First-principles data

crystal, symmetry, functional, result
In2NbTi2, "C2/m, no. 12", DFT-r2SCAN, average QTAIM charge of Ti 0.82 e; average QTAIM charge of Nb -0.21 e; average QTAIM charge of In -0.71 e
YRhPtAu, Pmmm, DFT-r2SCAN, average QTAIM charge of Y 1.76 e; average QTAIM charge of Rh -0.42 e; average QTAIM charge of Pt -0.78 e; average QTAIM charge of Au -0.56 e
AgF6Pd2, "P42/mnm, no. 136", DFT-r2SCAN, average QTAIM charge of Ag 0.96 e; average QTAIM charge of Pd 1.43 e; average QTAIM charge of F -0.64 e
Ag8Zn2Sn, P2/m, DFT-r2SCAN, average QTAIM charge of Ag -0.10 e; average QTAIM charge of Zn 0.27 e; average QTAIM charge of Sn 0.26 e
Ga3La2Pt4Zr, "P-4m2, no. 115", DFT-r2SCAN, average QTAIM charge of La 1.62 e; average QTAIM charge of Zr 1.55 e; average QTAIM charge of Pt -1.41 e; average QTAIM charge of Ga 0.28 e
CeMn2UO8, I-4, r²SCAN+U, average QTAIM charge of Ce 2.46 e; average QTAIM charge of Mn 1.83 e; average QTAIM charge of U 3.07 e; average QTAIM charge of O -1.15 e
PTi3, "I-4, no. 82", DFT-r2SCAN, average QTAIM charge of Ti 0.72 e; average QTAIM charge of P -2.17 e
Sc2Co3Pt, P63/mmc, DFT-r2SCAN, average QTAIM charge of Sc 1.54 e; average QTAIM charge of Co -0.46 e; average QTAIM charge of Pt -1.69 e
holmium tritelluride, "Cmcm, no. 63", r²SCAN+rVV10, average QTAIM charge of Ho 1.74 e; average QTAIM charge of Te -0.58 e
Br6Fr5K, "C2/m, no. 12", r²SCAN+rVV10, average QTAIM charge of Fr 0.84 e; average QTAIM charge of K 0.86 e; average QTAIM charge of Br -0.84 e
O2Sc2Sn, "I4/mmm, no. 139", DFT-r2SCAN, average QTAIM charge of Sc 1.93 e; average QTAIM charge of Sn -1.14 e; average QTAIM charge of O -1.36 e
Nb5Rh6Sn, "Cmmm, no. 65", DFT-r2SCAN, average QTAIM charge of Nb 1.09 e; average QTAIM charge of Rh -0.96 e; average QTAIM charge of Sn 0.32 e